Simulation summary

Formula; Space group; System; Functional; V/N [Å3/atom]
Ti2TaMo3; #156; -; r²SCAN+D3(BJ)+SOC; 16
ordered Ge0.75Sn0.25; #115; -; GFN1-xTB (tight binding); 26
Na2SiSeO6; #146; +1.5% biaxial strain parallel to (11-20); r²SCAN; 11
CaYAgS3; #12; -; SevenNet-l3i5 (machine-learned potential); 22